Calculated properties

According to scalar-relativistic LDA, a pair of neutral Br and Hg atoms in vacuum (lowest state found, referenced to the free atoms) (remark: not checked against measurements) has an interaction energy (1.4 Å apart) of 38.65 eV, an interaction energy (1.5 Å apart) of 24.58 eV, an interaction energy (1.6 Å apart) of 15.31 eV, an interaction energy (1.8 Å apart) of 5.145 eV, an interaction energy (2 Å apart) of 0.831 eV and an interaction energy (2.2 Å apart) of -0.848 eV.
At the scalar-relativistic r²SCAN level, a pair of neutral Cu and As atoms in vacuum (lowest state found, referenced to the free atoms) (remark: not checked against measurements) shows an interaction energy (0.6 Å apart) of 833.4 eV, an interaction energy (0.7 Å apart) of 481.3 eV, an interaction energy (0.8 Å apart) of 285.6 eV, an interaction energy (0.9 Å apart) of 166.6 eV, an interaction energy (1 Å apart) of 97.89 eV and an interaction energy (1.1 Å apart) of 58.91 eV.
At the transition-state theory on ωB97M-V//r²SCAN+rVV10 level, the reaction [CHO2]* + HfCl4 → Cl* + [CHO2]HfCl3 at a full inhibitor layer of HCOOH (bound by HCOOH + OH* → CHO2* + H2O; 4.1 per nm²), less one molecule per cell, on a-SiO2 with a surface OH coverage of 4.1 per nm² (in-plane cell area 1.45 nm², pressure of the gas 10 Pa) (remark: not checked against measurements; an unconfirmed saddle; one patch of a glass that a learned potential made; the slab has a lower form; with estimated vibrations) shows a log10 of the net rate per site in s⁻¹, ignoring competing reactions (150 °C) of 2.1, a log10 of the net rate per site in s⁻¹, ignoring competing reactions (250 °C) of 3.3 and a log10 of the net rate per site in s⁻¹, ignoring competing reactions (350 °C) of 2.9.
At the r²SCAN-D4//ωB97X-D3(BJ) level, gaseous Mo(NMe2)3 (name: tris(dimethylamido)molybdenum) (remark: not checked against measurements; an electronic state is unsure) shows a vertical ionization energy of 6.55 eV.
According to PBEsol (partly with r²SCAN force constants) + T-matrix and Boltzmann transport, interstitial H in cubic BAs in F-43m (charge -1, no free-carrier scattering, 1e20 defects/cm³) (remark: the same calculation in r2SCAN missed its lab check on dopants that give free carriers; from a small supercell, whose images affect the defect strongly) has a mean phonon-defect scattering rate from the force-constant change alone (1.5 THz) of 0.26 ns⁻¹, a mean phonon-defect scattering rate from the force-constant change alone (2 THz) of 0.90 ns⁻¹, a mean phonon-defect scattering rate from the force-constant change alone (3 THz) of 7.2 ns⁻¹, a mean phonon-defect scattering rate from the force-constant change alone (4 THz) of 36 ns⁻¹, a mean phonon-defect scattering rate from the force-constant change alone (6 THz) of 35 ns⁻¹ and a mean phonon-defect scattering rate from the force-constant change alone (8 THz) of 31 ns⁻¹.
At the HSE06 level, the O-site N dopant in a-Ga2O3 (at an O site with original Ga–O bond lengths of 1.90, 1.90 and 1.98 Å, EF at the CBM, referenced to ½N2 and ½O2) (remark: a learned potential made the glass; not checked against measurements, and a related check on crystals missed; one site in one model) shows a formation energy (charge +1) of 6.85 eV and a formation energy (charge -1) of 2.92 eV.
According to rev-vdW-DF2, Nb3P in P4_2/n has a shortest Nb-Nb distance of 2.614 Å and a shortest Nb-P distance of 2.548 Å.
At the dielectric-dependent range-separated hybrid r²SCAN level, Se-doped Janus 2H-WSSe monolayer, Se on the W sublattice, free-standing shows a most stable charge with Fermi level in mid gap of 0.00 e, a highest stable charge of 1 e and a lowest stable charge of -1 e.
At the r²SCAN with HSE06 band edges level, the Ru_Sr defect in cubic perovskite SrTiO3 (remark: a charge may not be stable; a further charge may be stable) shows a lowest stable charge of -2 e.
According to harmonic transition-state theory on r²SCAN+rVV10//rev-vdW-DF2, the reaction Mo((CH3)3CN)2(N(CH3)2)2* → Mo((CH3)3CN)2(N(CH3)2)* + N(CH3)2* on Mo(110) precovered with 9.1 O per nm² (slab cell with a surface area of 1.75 nm²) (remark: the same calculation in rev-vdW-DF2 missed its lab check on clean surfaces' barriers; the layer rearranges into a higher form than its reference, and a lower one may exist; the saddle has no imaginary mode on a rigid slab; may be too fast, as any rise to the separated fragments isn't counted) has a log10 of the forward rate constant in s⁻¹ (200 °C) of 10.2, a log10 of the forward rate constant in s⁻¹ (300 °C) of 10.9 and a log10 of the forward rate constant in s⁻¹ (400 °C) of 11.3.
According to rev-vdW-DF2//r²SCAN+rVV10, the reaction N-H* + Ru(C6H6)(chd) → N-Ru(chd)(C6H6·H)* (Ru(C6H6)(chd) = (benzene)(1,3-cyclohexadiene)ruthenium) on (3 NH2 + 1 NH3) per 4 top Al atoms on AlN(0001) (in-plane cell area 1.00 nm²) (remark: not checked against measurements; the polar slab has an unscreened field) has a reaction energy (from the separated reactants to the adsorbed products) of 2.04 eV.
At the r2SCAN level, interstitially incorporated Ni in amorphous Si3N4 (q = +1, mean over supercells) (remark: a learned potential made the glass; the guest binds to a flaw of the glass in some cells) shows a Bader charge of Ni (at the start of migration) of 0.61 e, a net spin moment (at the start of migration) of 1 μB, a distance from Ni to its nearest atom (at the start of migration) of 1.96 Å and a strain energy of the glass (at the start of migration) of 0.85 eV.
At the ωB97M-V//ωB97X-D3(BJ) level, gaseous Ga (name: gallium atom) (remark: not checked against measurements; an atom's spin-orbit lowering may be too small) shows an adiabatic electron affinity of 0.18 eV.
According to PBEsol on r²SCAN+rVV10 geometries, a free-standing (010) film of 6 cation layers cut from monoclinic (P21/c) HfO2 (with 1 × (O replaced by 2 F) on each face per 26 Å² cell) (remark: not checked against measurements) has a surface energy (mean of both faces, relative to the crystal and free HF and H2O at 0 K) of 0.3 J/m2, an energy relative to the bulk monoclinic (P21/c) phase and free HF and H2O at 0 K of 83.8 meV per cation, an energy change from the bare film (per O replaced by 2 F, taking up HF and giving off H2O, negative if favorable) of -1.928 eV and a magnitude of the difference between its faces' vacuum levels of 0.00 eV.
At the r2SCAN level, an O atom (bonded to 4 In; 3.29 Å from the defect) at interstitial H (charge +1; as a hydroxyl; nearest metals Ga at 2.4 Å, In at 2.7 Å, In at 2.7 Å, Ga at 2.9 Å and Ga at 3.1 Å) in amorphous In-Ga-Zn oxide (In:Ga:Zn = 4:1:1) (remark: such values missed their lab check; a learned potential made the glass; the sign means little, as η is near 1) shows a quadrupole coupling C_Q of ¹⁷O of 2.53 MHz and a field-gradient asymmetry η of 0.90.
At the optB88-vdW//rev-vdW-DF2 level, the reaction [RuCl2(CO)3]2(g) + 5/2 Si2H6(g) → Ru2Si3(s) + 2 SiCl2(g) + 6 CO(g) + 15/2 H2(g) (remark: this method missed its lab check, putting depositions too far uphill) shows an electronic reaction energy of 2.59 eV, a reaction free energy with each gas at 1 bar (200 °C) of -5.56 eV, a reaction free energy with each gas at 1 bar (300 °C) of -7.09 eV and a reaction free energy with each gas at 1 bar (400 °C) of -8.61 eV.
At the r²SCAN ΔSCF on r²SCAN+rVV10 geometries level, a C atom (in C2H6NSn; bonded to 3 H and N, and to Ti of the surface) of reacted Sn(NMe2)4 (split into C2H6NSn (on Si and Ti), 2 × C2H6N (on Ti) and C2H6N (on Si)) on bare, unpassivated (001) surface of the C54 polymorph of TiSi2 (coverage = 0.64/nm2) (remark: not checked against measurements; the thin slab distorts; the surface is metastable, as it has a lower form; other products may be lower) shows a core-level C 1s binding-energy shift (relative to C bonded to 3 H and N in gaseous Sn(NMe2)4, after adding the adsorbate-free surface's work function) of -1.41 eV, an initial-state part of the C 1s shift (relative to C bonded to 3 H and N in gaseous Sn(NMe2)4, after adding the adsorbate-free surface's work function) of 1.19 eV and a final-state (screening) part of the C 1s shift (relative to C bonded to 3 H and N in gaseous Sn(NMe2)4, after adding the adsorbate-free surface's work function) of -2.60 eV.
According to ωB97M-V//PBE0-D3(BJ), the gas-phase reaction GeCl3(SMe) → GeCl3 + SMe (remark: not checked against measurements) has a bond dissociation enthalpy at 298 K of 292.4 kJ/mol, a Gibbs energy of reaction at 298 K and 1 bar of 242 kJ/mol, a Gibbs energy of reaction at 500 K and 1 bar of 207 kJ/mol and a Gibbs energy of reaction at 700 K and 1 bar of 172 kJ/mol.
At the r2SCAN level, Si on Ru's site paired with one Ru vacancy in RuSi in Pm-3m (remark: this method missed its lab check on diffusion in compounds; may depend on the cell's size) shows an effective formation energy (stoichiometric crystal at 300 °C) of 3.01 eV.
At the RPBE//rev-vdW-DF2 level, the elementary step W(CO)6* + * → W(CO)5* + CO* on W(110) (remark: this method puts whole depositions too far uphill) shows a reaction energy (each species adsorbed separately) of -3.85 eV.
According to ωB97M-V//ωB97X-D3(BJ), the gas-phase dissociation SnClI3 → SnI3 + Cl (remark: not checked against measurements) has a bond dissociation energy at 0 K of 3.41 eV.
According to r²SCAN with semicore states, an In atom (bonded to 6 O at 2.13 to 2.23 Å) in amorphous oxide with a metal composition of In:Ga:Zn = 5:1:6 (pristine structure from quench run 2) (remark: such values missed their lab check, which had only other elements; a learned potential made the glass) has a quadrupole coupling C_Q of ¹¹⁵In of -121 MHz.
At the rev-vdW-DF2//r²SCAN+rVV10 level, the etch step (*Si)SiH2Cl + HCl(g) → *SiH + SiH2Cl2(g) (HCl breaking the last Si-Si back bond) on H/Si(111) at a coverage of one H on every top-layer Si atom (A_cell = 1.15 nm²) (remark: r2SCAN+rVV10 missed its lab check on barriers) shows an activation barrier (from the adsorbed state) of 1.41 eV, a transition-state energy (relative to the separated reactants) of 1.19 eV and a reverse barrier (from the adsorbed products) of 1.95 eV.
According to transition-state theory on r²SCAN+rVV10, the reaction [C5H7O2]* + WF6 → F* + [C5H7O2]WF5 at a full inhibitor layer of acetylacetone (enol) (bound by Hacac + NH2* → C5H7O2* + NH3; 3.4 per nm²) on amorphous Si3N4 with 4.3 NH2 and 4.3 NH per nm² (1.16 nm² cell, gas at 10 Pa) (remark: not checked against measurements; a higher saddle may lie on the way; an unconfirmed saddle; its edge-sharing tetrahedra may be unusually reactive; one patch of a glass that a learned potential made; the slab has a lower form; with estimated vibrations) has a log10 of the prefactor of the reaction from the adsorbed state in s⁻¹ (400 °C) of 12.7 and a log10 of the rate constant of the reaction from the adsorbed state in s⁻¹ (400 °C) of -9.0.